DFT results

compound; case; functional; remark; Mg 2p BE shift due to initial-state effects, relative to the Mg-on-B defect at q = -1 [eV]
c-BN; defect pair of magnesium incorporated on the boron sublattice and carbon incorporated on the nitrogen sublattice, charge 0, atom: Mg with 3 N at 1.83 Å and 1 C at 1.91 Å, part of the defect; r2SCAN ΔSCF; "such values missed their lab check, which had only other elements; the frozen core may make Mg's shifts 10 to 20% too large"; 1.80